Formula & Space group & Theory & Calculated VBM–CBM gap [eV] & observed \\
\hline
SrY2Ga2O7 & I4/mmm & hybrid DFT (HSE06) & 3.20 & - \\
LiSiBO4 & I-4, tetragonal & hybrid DFT (HSE06) & 8.59 & - \\
Li6GeTe & I41/amd, tetragonal & hybrid DFT (HSE06) & 0.85 & - \\
AuLaSb & P63/mmc, hexagonal & DFT (r2SCAN) & 0.00 & - \\
YOBr & P4/nmm & PBE0 & 6.67 & - \\
V9Mg3O16 & P-4m2, tetragonal & DFT (r2SCAN) & 0.31 & - \\
zinc-blende AlP & - & hybrid DFT (HSE06) & 2.27 & band gap = 2.45 eV (300 K) \\
Re3Cu2N6 & P63/mcm, hexagonal & DFT (r2SCAN) & 0.00 & - \\